{"formula": "bare CoSi₂(111) slab whose topmost trilayer is Si–Co–Si", "case": "N atom (bonded to H and 2 C) of intact adsorbed pyrrole, areal coverage of 0.91 per square nanometer", "xc": "PBEsol ΔSCF on r2SCAN+rVV10 geometries", "remark": "not checked against measurements", "core-level N 1s binding-energy shift (relative to N bonded to H and 2 C in gaseous pyrrole, after adding the adsorbate-free surface's work function) [eV]": -1.11}